DD-RSH-CAM run on BaY2O4 in Pnma finished: theoretical Eg (DD-RSH-CAM) = 6.15 eV
DFT (r2SCAN) run on LaNi4Pt in F-43m finished: magnetic moment = 0.4 Bohr magnetons per atom
r²SCANh run on hexagonal GdInO3 (remark: the magnetic order is undecided) finished: magnetic moment = 0.5 Bohr magnetons per atom
r²SCANh run on KLaCr2O8 in P2_1/c finished: theoretical electronic band gap = 3.9 eV
r²SCAN+rVV10 run on Sm3RuGa3 in C2/m finished: crystal density = 8.02 g/cm^3, formation energy ΔEcp relative to the most competing phases = 17 meV per atom, electronic DOS g(EF) = 0.60 per eV per atom
r²SCAN+rVV10 run on chalcopyrite AgAlSe2(101) in I-42d finished: electron affinity χ from a semilocal functional = 4.15 eV, ionization energy (IE) calculated with a semilocal XC functional = 5.93 eV
DFT (r2SCAN) run on ordered CdTe0.8S0.2(11-26) in R3m finished: E_surf = 0.4 J m⁻²
DFT (r2SCAN) run on MgCoSi2 in Cmcm finished: volume per atom = 15 Å^3/atom
r²SCAN+rVV10 run on Sr2Mg2Bi3 in C2/m finished: volume per atom = 33 Å^3/atom
hybrid DFT (HSE06) run on carlfriesite (CaTe3O8) finished: theoretical electronic band gap = 3.6 eV
DFT (r2SCAN) run on Ba3ZnO4(101) in Pnma, on: cation (remark: with the H2O split) finished: cation-site H2O adsorption energy = -2.33 eV
DFT (r2SCAN) run on Fe2Co2Al7 in I4/mmm (remark: the magnetic order is undecided) finished: magnetic moment = 0.0 Bohr magnetons per atom
DFT (r2SCAN) run on Pb4Bi2Se7 in R-3m, neutral Se vacancy defect (Vac_Se) finished: change in total supercell magnetisation on introducing a vacancy = 0.00 μB
DFT (r2SCAN) run on Y3PtAg2 in P-3m1, (11-20) surface finished: E_surf = 1.1 J m⁻²
r²SCAN+rVV10 run on Ba2NdAlO5 in P2_1 finished: E_f = -3.3 eV atom⁻¹
DFT (r2SCAN) run on eta-Mo3Mn3C(111) (remark: on the Mo side of (111), with the saddle 0.31 eV below the gas) finished: r2SCAN activation energy for H2 dissociation from the gas phase = 0 eV